When MoMnP (molybdenum manganese phosphide) (Pnma, orthorhombic) is calculated with r2SCAN meta-GGA, the modulus of rigidity is 107 GPa, the Young's modulus of elasticity is 273 GPa, the Poisson's ratio σ is 0.27, the ρ is 7.92 g cm⁻³, the bulk modulus −V(∂P/∂V) is 198 GPa and the elastic anisotropy (universal index) is 0.47.

When BaNb4O5F (P4/mmm) is calculated with r2SCAN meta-GGA, the modulus of rigidity is 106 GPa, the Young's modulus of elasticity is 266 GPa, the Poisson's ratio σ is 0.25, the ρ is 6.89 g cm⁻³, the bulk modulus −V(∂P/∂V) is 176 GPa and the elastic anisotropy (universal index) is 0.45.

When intermetallic CoNi2Ga3 (P4/mmm, tetragonal) is calculated with r2SCAN meta-GGA, the modulus of rigidity is 65.5 GPa, the Young's modulus of elasticity is 175 GPa, the Poisson's ratio σ is 0.33, the ρ is 8.98 g cm⁻³, the bulk modulus −V(∂P/∂V) is 176 GPa and the elastic anisotropy (universal index) is 1.9.

When ClO3SeTm (Pnma, orthorhombic) is calculated with r2SCAN meta-GGA, the modulus of rigidity is 24.8 GPa, the Young's modulus of elasticity is 63.4 GPa, the Poisson's ratio σ is 0.28, the ρ is 5.14 g cm⁻³, the bulk modulus −V(∂P/∂V) is 37.5 GPa and the elastic anisotropy (universal index) is 4.9.

When ScZrFeSi2 (scandium zirconium iron silicide) (C2/m, monoclinic) is calculated with r2SCAN meta-GGA, the modulus of rigidity is 86.4 GPa, the Young's modulus of elasticity is 211 GPa, the Poisson's ratio σ is 0.22, the ρ is 5.01 g cm⁻³, the bulk modulus −V(∂P/∂V) is 127 GPa and the elastic anisotropy (universal index) is 0.18.

We ran r2SCAN meta-GGA on NiAs-type RhTe and found that its modulus of rigidity is 38.1 GPa, its Young's modulus of elasticity is 104 GPa, its Poisson's ratio σ is 0.37, its ρ is 9.58 g cm⁻³, its bulk modulus −V(∂P/∂V) is 135 GPa and its elastic anisotropy (universal index) is 0.13.

When ZnV4S8 (zinc vanadium sulfide) (F-43m, cubic) is calculated with r2SCAN meta-GGA, the modulus of rigidity is 46.3 GPa, the Young's modulus of elasticity is 116 GPa, the Poisson's ratio σ is 0.25, the ρ is 3.75 g cm⁻³, the bulk modulus −V(∂P/∂V) is 76.8 GPa and the elastic anisotropy (universal index) is 0.20.

When CoHPO3·H2O (Pca21) is calculated with r2SCAN+U+rVV10, the modulus of rigidity is 27.1 GPa, the Young's modulus of elasticity is 69.5 GPa, the Poisson's ratio σ is 0.28, the ρ is 2.96 g cm⁻³, the bulk modulus −V(∂P/∂V) is 49.7 GPa and the elastic anisotropy (universal index) is 1.3.

When AsBaO6V (P21/c, monoclinic) is calculated with r2SCAN meta-GGA, the modulus of rigidity is 30.9 GPa, the Young's modulus of elasticity is 79.9 GPa, the Poisson's ratio σ is 0.29, the ρ is 4.56 g cm⁻³, the bulk modulus −V(∂P/∂V) is 60.0 GPa and the elastic anisotropy (universal index) is 0.97.

As measured, K2LaCl5 (Pnma) has a density of 2.89 g/cm³ (Y2HfS5 type). We ran r2SCAN+rVV10 on K2LaCl5 (potassium lanthanum chloride) (Pnma, orthorhombic) and found that its modulus of rigidity is 13.1 GPa, its Young's modulus of elasticity is 33.0 GPa, its Poisson's ratio σ is 0.26, its ρ is 2.99 g cm⁻³, its bulk modulus −V(∂P/∂V) is 22.1 GPa and its elastic anisotropy (universal index) is 0.41.

We ran r2SCAN+rVV10 on Ca10Bi4O3 (I4/mmm) and found that its modulus of rigidity is 27.1 GPa, its Young's modulus of elasticity is 68.6 GPa, its Poisson's ratio σ is 0.27, its ρ is 5.21 g cm⁻³, its bulk modulus −V(∂P/∂V) is 46.6 GPa and its elastic anisotropy (universal index) is 1.5.

We ran r2SCAN meta-GGA on intermetallic ThFe4Al8 (I4/mmm, tetragonal) and found that its modulus of rigidity is 86.1 GPa, its Young's modulus of elasticity is 208 GPa, its Poisson's ratio σ is 0.21, its ρ is 5.69 g cm⁻³, its bulk modulus −V(∂P/∂V) is 118 GPa and its elastic anisotropy (universal index) is 0.33.

In the lab, Ca(H2PO4)2·H2O (P-1) shows a density of 2.23 g/cm³ (triclinic). We ran r2SCAN+rVV10 on Ca(H2PO4)2·H2O (P-1, triclinic) and found that its modulus of rigidity is 20.7 GPa, its Young's modulus of elasticity is 53.8 GPa, its Poisson's ratio σ is 0.30, its ρ is 2.29 g cm⁻³, its bulk modulus −V(∂P/∂V) is 43.2 GPa and its elastic anisotropy (universal index) is 1.7.

We ran r2SCAN+rVV10 on ordered Hg0.8Cd0.2S (P3m1, trigonal) and found that its modulus of rigidity is 13.7 GPa, its Young's modulus of elasticity is 38.2 GPa, its Poisson's ratio σ is 0.40, its ρ is 7.00 g cm⁻³, its bulk modulus −V(∂P/∂V) is 61.8 GPa and its elastic anisotropy (universal index) is 0.31.

When LaPt4Ag (F-43m) is calculated with r2SCAN meta-GGA, the modulus of rigidity is 66.1 GPa, the Young's modulus of elasticity is 175 GPa, the Poisson's ratio σ is 0.33, the ρ is 15.3 g cm⁻³, the bulk modulus −V(∂P/∂V) is 170 GPa and the elastic anisotropy (universal index) is 0.16.

When C22H28CoN2O10 (P-1, triclinic) is calculated with r2SCAN+rVV10, the modulus of rigidity is 5.1 GPa, the Young's modulus of elasticity is 13.7 GPa, the Poisson's ratio σ is 0.34, the ρ is 1.56 g cm⁻³, the bulk modulus −V(∂P/∂V) is 13.7 GPa and the elastic anisotropy (universal index) is 3.0.